Simulation summary

Compound & Symmetry & Theory & Result \\
\hline
Cr$_{2}$HfO$_{9}$Sr$_{3}$ & C2, monoclinic & r2SCAN+U & absolute local spin moment on Cr including SOC 1.64 μB \\
kröhnkite-type Na$_{2}$Fe(SO$_{4}$)$_{2}$·2H$_{2}$O & - & r2SCAN+U & calculated bandgap 3.61 eV \\
In$_{2}$Ni$_{3}$PtY$_{2}$ & P3m1, trigonal & r2SCAN & real permittivity ε′ at 633 nm -4.6; ε$_{2}$ at 633 nm 13 \\
ITeU & Pmmn, orthorhombic & r2SCAN+rVV10 & mean atomic volume 41.2 A^3/atom \\
Sr2Ir4Ge3As & P-4m2 & r2SCAN & closest Ir–As contact distance 2.48 angstrom; closest Ir–Ge contact distance 2.48 angstrom; closest Sr–Ge contact distance 3.29 angstrom \\
Co$_{3}$Pt & C2/m, monoclinic & r2SCAN & DOS at the Fermi level (SOC included) 0.74 per eV per atom; cohesive energy including spin-orbit coupling 4.79 eV/atom \\
Fe$_{4}$Sc$_{2}$Si$_{4}$Zr & Immm, orthorhombic & r2SCAN & D(E$_{F}$) 0.49 per eV per atom \\
Hf4SbAsP2 & P-6m2 & r2SCAN & closest Hf–P contact distance 2.56 angstrom; closest Hf–As contact distance 2.77 angstrom; closest Hf–Sb contact distance 2.92 angstrom \\